According to DD-PBE0 on HSE06 geometries, a substitutional Mo impurity at the Al site (MoAl) in 2H-aluminum nitride (charge -1, spin 2, about C1 symmetry, nucleus: Al with 4 N at 1.82 to 1.91 Å, 3.21 Å from the atom with the most spin) (remark: the isotropic part lacks core polarization) has an isotropic hyperfine parameter a for ²⁷Al of 6.42 MHz and a ²⁷Al anisotropic hyperfine constant b (A∥ = a + 2b) of -0.46 MHz.